DFT (PBEsol) gives Cs4ZnAs2 in R-3m a reciprocal of the direction-averaged inverse hole effective mass of 1.056 mₑ, a modulus of rigidity (Hill average) of 6.04 GPa, a VRH Young's modulus of 15.74 GPa, an elastic modulus C11 of 22.68 GPa, an elastic modulus C12 of 9.50 GPa and an elastic modulus C13 of 6.05 GPa.

HSE06 hybrid DFT gives MgCoMn3O8 in P63mc, hexagonal (remark: not the ground state) a reciprocal of the direction-averaged inverse hole effective mass of 3.495 mₑ and a largest local magnetic moment (spin contribution) of 2.746 μ_B.

rVV10 predicts that Y2O2BrI in P4mm, tetragonal (remark: doubtful) has a reciprocal of the direction-averaged inverse hole effective mass of 0.730 mₑ.

TM predicts that Cs2LiIrBr6 in P-3m1 (remark: doubtful) has a reciprocal of the direction-averaged inverse hole effective mass of 2.193 mₑ.